Computed values

a-InGaZnO4, one Kr atom, static geometry at the minimum-energy site of one simulation cell, centre 2.09 Å from the closest atom of the guest-free glass, closest contact Kr···O = 2.74 Å by r²SCAN+rVV10 (remark: a learned potential made the glass; bonds of the glass change) => highest harmonic frequency from the guest-only partial Hessian 190 cm^-1, ω_harm of the guest (2nd highest mode, fixed host) 130 cm^-1, 3rd highest harmonic frequency from the guest-only partial Hessian 100 cm^-1
amorphous CaMgSi2O6, one H2O molecule, at one cell's bottleneck, in a ring of 3 Ca, 1 Mg, 2 Si and 6 O atoms, centred 1.14 Å from the nearest atom of the undisturbed glass, closest contact H to O 1.37 Å, at the transition state by r²SCAN+rVV10 (remark: a learned potential made the glass; bonds of the glass change; for the intact gas, which may also react with the glass; a lower path may be missing) => harmonic vibrational frequency of the guest's 7th highest mode with the glass atoms frozen 420 cm^-1, harmonic vibrational frequency of the guest's 8th highest mode with the glass atoms frozen 300 cm^-1
a-Nb2O5, one triplet O2 molecule, at one cell's bottleneck, in a ring of 6 Nb and 6 O atoms, centred 2.33 Å from the nearest atom of the undisturbed glass, closest contact O to O 2.57 Å, at the transition state by r²SCAN+rVV10 (remark: a learned potential made the glass; bonds of the glass change; the search can miss sites where the gas takes an electron or reacts) => highest harmonic frequency from the guest-only partial Hessian 1590 cm^-1, ω_harm of the guest (2nd highest mode, fixed host) 230 cm^-1, 3rd highest harmonic frequency from the guest-only partial Hessian 200 cm^-1, harmonic vibrational frequency of the guest's 4th highest mode with the glass atoms frozen 190 cm^-1, harmonic vibrational frequency of the guest's 5th highest mode with the glass atoms frozen 120 cm^-1
amorphous GeS2, one H2O molecule, at one cell's bottleneck, centred 1.6 Å from the nearest atom of the undisturbed glass, closest contact H to S 2.27 Å, at the transition state by r²SCAN+rVV10 (remark: a learned potential made the glass; a lower path may be missing) => harmonic vibrational frequency of the guest's 7th highest mode with the glass atoms frozen 210 cm^-1, harmonic vibrational frequency of the guest's 8th highest mode with the glass atoms frozen 130 cm^-1
a-TiSi2O6, one Cl2 molecule, static geometry at the minimum-energy site of one simulation cell, centre 3.06 Å from the closest atom of the guest-free glass, closest contact Cl···O = 2.50 Å by r²SCAN+rVV10 (remark: a learned potential made the glass; for the intact gas, which may also react with the glass) => highest harmonic frequency from the guest-only partial Hessian 540 cm^-1, ω_harm of the guest (2nd highest mode, fixed host) 150 cm^-1, 3rd highest harmonic frequency from the guest-only partial Hessian 140 cm^-1, harmonic vibrational frequency of the guest's 4th highest mode with the glass atoms frozen 100 cm^-1, harmonic vibrational frequency of the guest's 5th highest mode with the glass atoms frozen 90 cm^-1, harmonic vibrational frequency of the guest's 6th highest mode with the glass atoms frozen 60 cm^-1
a-Na2Si2O5, one He atom, at one cell's bottleneck, in a ring of 3 Na, 2 Si and 5 O atoms, centred 1.96 Å from the nearest atom of the undisturbed glass, closest contact He to Na 2.12 Å, at the transition state by r²SCAN+rVV10 (remark: a learned potential made the glass) => highest harmonic frequency from the guest-only partial Hessian 540 cm^-1, ω_harm of the guest (2nd highest mode, fixed host) 290 cm^-1
a-Y2O3, one H2 molecule, static geometry at the minimum-energy site of one simulation cell, centre 1.78 Å from the closest atom of the guest-free glass, closest contact H···O = 1.99 Å by r²SCAN+rVV10 (remark: a learned potential made the glass; bonds of the glass change; for the intact gas, which may also react with the glass; counted from a lower form of the glass) => highest harmonic frequency from the guest-only partial Hessian 3970 cm^-1, ω_harm of the guest (2nd highest mode, fixed host) 870 cm^-1, 3rd highest harmonic frequency from the guest-only partial Hessian 730 cm^-1, harmonic vibrational frequency of the guest's 4th highest mode with the glass atoms frozen 570 cm^-1, harmonic vibrational frequency of the guest's 5th highest mode with the glass atoms frozen 440 cm^-1, harmonic vibrational frequency of the guest's 6th highest mode with the glass atoms frozen 360 cm^-1